* clean (100) surface of TiN, reaction [C2H3O2]* + Ru(tmm)(CO)3 → [C2H3O2]Ru(tmm)(CO)2* + CO (Ru(tmm)(CO)3 = tricarbonyl(trimethylenemethane)ruthenium) at a full inhibitor layer of acetic acid (bound by AcOH → C2H3O2* + ½ H2; 5.6 per nm²), less one molecule per cell,, 1.78 nm² cell: optB88-vdW//r2SCAN+rVV10 (remark: not checked against measurements; from a constrained structure, not a true saddle; other bonds change too; the true top may be higher) E_TS relative to the separated reactants 0.89 eV, surface reaction barrier starting from the adsorbed state 2.04 eV
* amorphous Al2O3 with 7.2 OH per nm², reaction O-[C4H12NSi]* + Hf(NMe2)4 → O-Hf(NMe2)3* + [C4H12NSi]NMe2 (Hf(NMe2)4 = tetrakis(dimethylamido)hafnium) at a full inhibitor layer of bis(dimethylamino)dimethylsilane (bound by SiMe2(NMe2)2 + H* → SiC4H12N* + C2H7N; 1.8 per nm²), less one molecule per cell,, 1.11 nm² cell: optB88-vdW//r2SCAN+rVV10 (remark: not checked against measurements; from a constrained structure, not a true saddle; one patch of a glass that a learned potential made; the slab has a lower form) E_TS relative to the separated reactants -0.03 eV
* clean (0001) surface of ruthenium, reaction HfCl4 → HfCl3* + Cl* at a full inhibitor layer of 2,2,6,6-tetramethyl-3,5-heptanedione (enol) (bound by Hthd → C11H19O2* + ½ H2; 1.9 per nm²), less one molecule per cell,, 1.57 nm² cell: optB88-vdW//r2SCAN+rVV10 (remark: not checked against measurements) E_TS relative to the separated reactants -2.50 eV, surface reaction barrier starting from the adsorbed state 0.11 eV, TS energy on the inhibited surface relative to that on the uninhibited surface, each at its best site -0.26 eV, adsorbed-product state energy with respect to the isolated reactants -2.61 eV
* bare Cu(111), reaction HfCpCl3 → Hf(C5H5)Cl2* + Cl* (HfCpCl3 = trichloro(cyclopentadienyl)hafnium) at a full inhibitor layer of aniline (bound by aniline → C6H6N* + ½ H2; 5.4 per nm²), less one molecule per cell,, 1.48 nm² cell: r2SCAN+rVV10 (remark: not checked against measurements) E_TS relative to the separated reactants 1.50 eV, surface reaction barrier starting from the adsorbed state 2.05 eV, TS energy on the inhibited surface relative to that on the uninhibited surface, each at its best site 2.59 eV, adsorbed-product state energy with respect to the isolated reactants 0.08 eV